| Compound | System | Method | Remark | Defect formation enthalpy with the Fermi energy at midgap [eV] | Most stable charge state with the Fermi level at midgap [e] |
|---|---|---|---|---|---|
| 1T-HfS₂ | Ir-for-Hf substitution (Ir_Hf), μi = μi(pure element) for every species | rev-vdW-DF2 with HSE06 band edges | not checked against measurements | 4.45 | -1 |